Calculated properties

Co1 Fe1 In1 Ti1 in F-43m / r2SCAN (remark: without LO-TO splitting) / highest phonon wavenumber at q = 0 (without LO–TO splitting) 258 cm-1
Ir1 Pt1 Si2 Sr2 in P-4m2, +1.8% shear deformation between [100] and [001] / HSE06 / average DOS within approximately ±0.2 eV of the Fermi level 0.255 states/eV per atom